## LaCuGe (#194)
DFT (PBEsol) results
theoretical density: 7.175 g cm⁻³
mean NN distance: 2.709 angstrom
unit-cell parameter a: 4.280 angstrom
lattice parameter c: 8.025 angstrom
mean distance between the lanthanum site and the 14 closest atoms: 3.302 angstrom

## Y₂CoAgO₆ (#148)
r2SCAN meta-GGA results
theoretical density: 6.253 g cm⁻³
mean NN distance: 1.986 angstrom
unit-cell parameter a: 5.625 angstrom
lattice parameter c: 12.81 angstrom
mean distance between the silver site and the 6 closest atoms: 2.193 angstrom

## La4ZnNi3O10 (P-1)
HSE06 hybrid DFT results
theoretical density: 6.730 g cm⁻³
mean NN distance: 2.022 angstrom
unit-cell parameter a: 5.643 angstrom
unit cell dimension b: 5.642 angstrom
lattice parameter c: 7.470 angstrom
mean distance between the zinc site and the 4 closest atoms: 1.971 angstrom

## CsHAs₂MoO₉ (#14)
r2SCAN meta-GGA results
theoretical density: 3.761 g cm⁻³
mean NN distance: 1.680 angstrom
unit-cell parameter a: 6.482 angstrom
unit cell dimension b: 14.74 angstrom
conventional unit cell angle β: 100.1 degrees

## Ni₃Al₃Si (#166)
r2SCAN meta-GGA results
theoretical density: 5.317 g cm⁻³
mean NN distance: 2.424 angstrom
unit-cell parameter a: 7.897 angstrom
lattice parameter c: 4.947 angstrom
mean distance between the nickel site and the 8 closest atoms: 2.436 angstrom

## Ni₂Co₅Cu (#65)
DFT (PBEsol) results
theoretical density: 9.411 g cm⁻³
mean NN distance: 2.427 angstrom
unit-cell parameter a: 4.885 angstrom
unit cell dimension b: 7.028 angstrom
lattice parameter c: 4.889 angstrom
mean distance between the nickel site and the 12 closest atoms: 2.457 angstrom

## Pd12CuSn3 (P4/mmm)
DFT (PBEsol) results
theoretical density: 11.55 g cm⁻³
mean NN distance: 2.753 angstrom
unit-cell parameter a: 3.953 angstrom
lattice parameter c: 15.60 angstrom
mean distance between the copper site and the 12 closest atoms: 2.727 angstrom

## AlZn₂SbO₆ (#146)
DFT (PBEsol) results
theoretical density: 6.155 g cm⁻³
mean NN distance: 1.942 angstrom
unit-cell parameter a: 5.112 angstrom
lattice parameter c: 13.43 angstrom
mean distance between the aluminum site and the 6 closest atoms: 1.929 angstrom

## MnBGe (#11)
r2SCAN meta-GGA results
theoretical density: 7.209 g cm⁻³
mean NN distance: 2.021 angstrom
unit-cell parameter a: 4.196 angstrom
unit cell dimension b: 2.948 angstrom
lattice parameter c: 5.240 angstrom
conventional unit cell angle β: 100.4 degrees

## Sc₄Au₃Cu (#123)
r2SCAN meta-GGA results
theoretical density: 9.191 g cm⁻³
mean NN distance: 2.893 angstrom
unit-cell parameter a: 3.350 angstrom
lattice parameter c: 13.43 angstrom
mean distance between the gold site and the 8 closest atoms: 2.923 angstrom

## ZnCd₂Sn₃O₆ (#99)
r²SCAN+rVV10 results
theoretical density: 6.203 g cm⁻³
mean NN distance: 2.164 angstrom
unit-cell parameter a: 3.938 angstrom
lattice parameter c: 12.81 angstrom
mean distance between the zinc site and the 4 closest atoms: 1.981 angstrom

## Ta11Cr (Cmmm)
r2SCAN meta-GGA results
theoretical density: 16.09 g cm⁻³
mean NN distance: 2.788 angstrom
unit-cell parameter a: 4.634 angstrom
unit cell dimension b: 13.87 angstrom
lattice parameter c: 6.559 angstrom
mean distance between the chromium site and the 8 closest atoms: 2.769 angstrom